compound	space group	system	method	remark	result	measured
Al₂HfPt₄Y	P-6m2, no. 187	-	DFT-PBEsol	-	bulk modulus 164 GPa	-
ordered Ge₀.₈Sn₀.₂Te	R-3m, no. 166	-	DFT-HSE06	-	calculated Eg 0.3 eV	-
CoNi3Al2	P2/m	-	MS-B86bl	-	density of electronic states g(E) within roughly 0.2 eV on either side of the Fermi level 0.528 states/eV per atom; spin polarisation in the vicinity of the Fermi level -13.49 %; maximum local spin moment 1.760 μ_B	-
Cu₂O₂Sr	I4₁/amd, no. 141	-	AM05	-	calculated minimum direct band gap 1.766 eV	band gap = 3.3 eV (tetragonal, direct)
titanium monoarsenide (TiAs)	P-6m2, no. 187	biaxially strained by -2% in the (0001) plane	HSE12s	-	average volume per atom 17 Å³/atom	-
InGaS2	P21/m	+0.8% biaxial strain in the (010) plane	MACE-MPA-0 (machine-learned potential)	-	strain energy Es 0.288 meV/atom; mean in-plane stress (negative in compression) 0.186 GPa	-
Cu3Au-type Pt₃Sn	-	-	PET-OMat-S (machine-learned potential)	without LO-TO splitting	highest-frequency Γ mode without LO–TO splitting 167 cm-1	-
MgS₄SiTl₂	I-42m, no. 121	-	vdW-DF-C09	-	ΔEf -0.9 eV atom⁻¹	-